Simulation summary

monoclinic Sr4AlNbO8 in P21/c, no. 14, Pr_Sr, Wyckoff site 4e at 0.21, 0.22, 0.55, growth conditions giving the lowest defect formation energy by r2SCAN with HSE06 band edges (remark: further charges may be stable) -> charge-state +1 formation energy (E_F at the VB maximum) -3.80 eV
monoclinic HfO2 in P21/c, Ca on Hf's site next to interstitial F by PBE0 (remark: Ca_Hf–F_i can rearrange into a lower defect; F_i can rearrange into a lower defect) -> pair binding energy for Ca_Hf′′ + F_i′ -> (Ca_Hf–F_i)′′′ (energy cost of separating the pair) 0.12 eV
SrPtCuGa2 in P4/nmm, (103) surface, ending in CuGa over Pt by r2SCAN -> outward displacement of the outermost Cu atoms relative to the slab centre -0.31 Å, outward displacement of the outermost Ga atoms relative to the slab centre -0.11 Å
wurtzite aluminum nitride, N_Al by r2SCAN with HSE06 band edges (remark: further charges may be stable) -> charge-state transition level (3-/-) referenced to the VBM 3.78 eV, charge-state transition level (3-/-) under the CBM 1.82 eV, charge-state transition level (4-/3-) referenced to the VBM 5.32 eV, charge-state transition level (4-/3-) under the CBM 0.28 eV
cubic ordered ZnSe0.25S0.75 in P-43m, no. 215, Se_Zn by r2SCAN with HSE06 band edges -> charge-state transition level (+/2+) referenced to the VBM 0.34 eV, charge-state transition level (+/2+) under the CBM 2.69 eV, charge-state transition level (0/+) referenced to the VBM 0.78 eV, charge-state transition level (0/+) under the CBM 2.25 eV, charge-state transition level (-/0) referenced to the VBM 2.10 eV, charge-state transition level (-/0) under the CBM 0.93 eV
monoclinic TaCo2B in P21/c, no. 14, (0 1 0) slab, outermost layer 2 Co, subsurface TaB by r2SCAN -> surface energy γ 3.43 J/m²
monoclinic Cu2HgGeTe2Se2 in C2, no. 5, (0 0 1) slab, outermost layer half a plane of Hg, subsurface Te by r2SCAN+rVV10 -> outward displacement of the outermost Hg atoms relative to the slab centre -1.19 Å
triclinic La5MgRe3O16 in P-1, no. 2, (1 1 2) slab, outermost layer 2 O, subsurface O by r2SCAN -> magnetic moment within the atomic spheres of the uppermost Re atoms 0.01 Bohr magnetons